Calculated properties

* Fr2RbLuF6(110) [Fm-3m], d_slab = 10.2 Å: r2SCAN+D3(BJ)-ATM CBM depth below vacuum 1.42 eV
* Cs2PoI6(111) [Fm-3m], d_slab = 6.8 Å: GAM CBM depth below vacuum 3.95 eV
* ordered Ge0.5Si0.5O2(001) [P-42_1m], d_slab = 11.2 Å: PBEsol CBM depth below vacuum 5.37 eV
* Pt3SeS5, sheet: PBEsol (remark: doubtful) CBM depth below vacuum 4.40 eV
* Ba2CdP2(110) [Cmc2_1], d_slab = 12.9 Å: HSE06 CBM depth below vacuum 1.53 eV
* α-ThCl4(101), d_slab = 11.5 Å: OFR2 CBM depth below vacuum 4.15 eV
* BeZnS2(100) [Pna2_1], d_slab = 9.3 Å: LDA CBM depth below vacuum 3.39 eV
* RhSbO4(010) [P2_1/c], d_slab = 4.6 Å: r2SCAN CBM depth below vacuum 6.31 eV
* AgCuS(100) [Pnma], d_slab = 7.9 Å: r2SCAN CBM depth below vacuum 3.17 eV
* orthorhombic Cu2CdGeSe4(010), d_slab = 13.7 Å: HSE06 CBM depth below vacuum 4.49 eV
* RbK4CuSb2(11-20) [R-3m], d_slab = 11.8 Å: SCAN+rVV10 CBM depth below vacuum 2.11 eV
* Ge6SiC(010) [Cm], d_slab = 7.5 Å: optB88-vdW CBM depth below vacuum 4.27 eV
* GaAl3N3As(11-20) [P3m1], d_slab = 4.9 Å: r2SCAN+D3(BJ)-ATM CBM depth below vacuum 3.82 eV
* CsNa2F3(010) [Immm], d_slab = 11.4 Å: r2SCAN CBM depth below vacuum 0.55 eV
* Rb2N3I(100) [P4/mbm], d_slab = 6.2 Å: HISS CBM depth below vacuum 1.18 eV
* MgZn2S3(010) [Imm2], d_slab = 17.4 Å: LAK CBM depth below vacuum 3.36 eV
* AsSeCl [P3m1], freestanding sheet, 1L: LDA (remark: doubtful) CBM depth below vacuum 4.29 eV
* ordered Mg0.25Hg0.75Te(11-20) [R3m], d_slab = 4.6 Å: r2SCAN CBM depth below vacuum 3.53 eV
* scheelite-type KTcO4(001), d_slab = 12.6 Å: LDA CBM depth below vacuum 4.34 eV
* double perovskite Sr2YTaO6(010), d_slab = 5.9 Å: PBEsol CBM depth below vacuum 1.82 eV
* Cs2GeCl5Br [I4mm], (100) surface, 14.7 Å film: r2SCAN CBM depth below vacuum 4.74 eV
* NiCO5 [P1], freestanding sheet, 1L: LDA+U (remark: doubtful: the run may have ended in a false, metastable or unconverged electronic or spin state) CBM depth below vacuum 6.08 eV
* Ba3SiI2(010) [Fddd], d_slab = 6.9 Å: PBEsol CBM depth below vacuum 2.23 eV
* alpha-UO3(10-10) [P-3m1], d_slab = 16.3 Å: rVV10+U CBM depth below vacuum 5.81 eV
* TlCdFBr2 [P2_1/m], freestanding sheet, 1L: r2SCAN+rVV10 CBM depth below vacuum 3.07 eV
* Pb4SnS2Se3(11-20) [R-3m], d_slab = 4.2 Å: r2SCAN CBM depth below vacuum 3.12 eV
* Ra2Si(110) [Fm-3m], d_slab = 11.4 Å: r2SCAN CBM depth below vacuum 2.31 eV
* MgHgS2 [Pna21], (010) surface, 8.1 Å film: r2SCAN CBM depth below vacuum 4.06 eV
* In2Ga2AlSb5(100) [I-4m2], d_slab = 8.9 Å: HSE06 CBM depth below vacuum 3.78 eV
* K2LaReN4(100) [I-4], d_slab = 15.2 Å: PBEsol CBM depth below vacuum 1.66 eV
* Tl2Cu2SnSe4(110) [Fmm2], d_slab = 12.0 Å: HISS CBM depth below vacuum 4.56 eV
* CaMg5P4(11-20) [P-3m1], d_slab = 4.2 Å: HSE12s CBM depth below vacuum 2.86 eV